First-principles data

1. clean Pt(111), one impact of a neutral 6.8 eV Xe atom, incident at 30° from the normal, on a line that passes 1.76 Å from Pt at the top and 1.02 Å from Pt at the top, slab at 0 K, depths below the host's highest atom, negative above it: r2SCAN molecular dynamics (remark: one trajectory, not a mean) depth of the projectile (at 113.7 fs) -1.75 Å, depth of the projectile (at 149.7 fs) -1.84 Å, depth of the projectile (at 215.7 fs) -2.69 Å, depth of the projectile (at 245.7 fs) -3.12 Å, depth of the projectile (at 275.7 fs) -3.54 Å, depth of the projectile (at 335.7 fs) -4.38 Å